DFT results

Formula, Space group, Method, Result
Ba3Cu2O4Cl2, Pmma, r2SCAN+U, 3p-projected electron count per Cl site in the occupied bands 5.8; Cl 3p-band center vs. VBM (occupied states) -3.03 eV
Ag2FeGaO4, P-3m1, r2SCAN+U, 4d-projected electron count per Ag site in the occupied bands 9.7; Ag 4d-band center vs. VBM (occupied states) -3.25 eV; 3d-projected electron count per Fe site in the occupied bands 5.6; Fe 3d-band center vs. VBM (occupied states) -6.17 eV; 4s-projected electron count per Ga site in the occupied bands 0.5; Ga 4s-band center vs. VBM (occupied states) -6.50 eV